DFT results

OFR2 predicts that the (111) surface of CuSn2 (Fm-3m) (7.4 Å film) has a computed bandgap energy of 0.00 eV.

HSEsol predicts that ScZrCoSi2 (C2/m) has a computed bandgap energy of 0.00 eV.

r2SCAN+D3(BJ) gives Nb4Ta2Ti3 (Fmmm) a computed bandgap energy of 0.00 eV.

PBEsol+DMFT predicts that Cu4Ni3 (C2/m) has a computed bandgap energy of 0.00 eV.

vdW-DF2 gives a (100)-oriented surface of AgBaMg2Si (I4mm) (thickness t = 6.8 Å) a computed bandgap energy of 0.00 eV.

r2SCAN meta-GGA gives Cs2GePbSnTe4 (Cm) a computed bandgap energy of 0.95 eV.

r2SCAN meta-GGA predicts that F6PdRb2 (Fm-3m) has a computed bandgap energy of 2.82 eV.

HISS predicts that the (0001) surface of rhombohedral NdOF (R-3m) (6.5 Å film) has a computed bandgap energy of 6.06 eV.

sX-LDA gives a (10-10)-oriented surface of CsI3Mg (P63/mmc) (thickness t = 14.1 Å) a computed bandgap energy of 3.81 eV. In experiments on bulk CsI3Mg (CsNiCl3 type, P63/mmc), the band gap is 4.8 eV (approximate value).

HSE06 hybrid DFT gives Al4CaIr2Rh (R-3m) a computed bandgap energy of 0.00 eV.

HSE06 hybrid DFT gives a (010)-oriented surface of CoNi5 (Cmmm) (thickness t = 10.4 Å) a computed bandgap energy of 0.00 eV.

HSE06 hybrid DFT predicts that ordered Hg0.25Zn0.75Te (Pmm2) has a computed bandgap energy of 1.43 eV.

r2SCAN meta-GGA predicts that a (001)-oriented surface of CaO5Se2 (C2/c) (thickness t = 13.4 Å) has a computed bandgap energy of 3.75 eV.

HSE06 hybrid DFT predicts that the (110) surface of VRu2Ga (Fm-3m) (4.2 Å film) has a computed bandgap energy of 0.00 eV.

DFT (PBEsol) predicts that a (010)-oriented surface of Li3O4Os (C2/m) (thickness t = 5.8 Å) (remark: not the ground state; doubtful: the cell isn't fully relaxed) has a computed bandgap energy of 0.26 eV.

HISS+SOC gives a (010)-oriented surface of ordered Cs0.75Na0.25Te (Immm) (thickness t = 9.7 Å) a computed bandgap energy of 0.00 eV.

r2SCAN+SOC gives the (010) surface of LuMoO4Cl (P-1) (11.9 Å film) a computed bandgap energy of 3.12 eV.

HSE06 hybrid DFT gives Al3Nb3Pd2 (P-62m) a computed bandgap energy of 0.00 eV.

DFT (PBEsol) gives a (010)-oriented surface of AlInTe3 (P21/c) (thickness t = 12.2 Å) a computed bandgap energy of 0.77 eV.

HISS gives a two-dimensional structure of BiSbSeTe2 (Cm) (2L) a computed bandgap energy of 0.96 eV.

HSE06 hybrid DFT predicts that a (10-10)-oriented surface of La3STe2 (P-3m1) (thickness t = 11.2 Å) has a computed bandgap energy of 0.00 eV.

DFT (PBEsol) gives a (100)-oriented surface of BaMgO5Y2 (Immm) (thickness t = 7.5 Å) a computed bandgap energy of 2.51 eV.

r2SCAN meta-GGA gives a (110)-oriented surface of AlCoIrTi (P4mm) (thickness t = 6.4 Å) a computed bandgap energy of 0.00 eV.

TASK gives Au3Cu (Pmmn) a computed bandgap energy of 0.00 eV. In experiments on Au3Cu (ordered L1_2, Pm-3m), the band gap is 0 eV (metallic, no gap).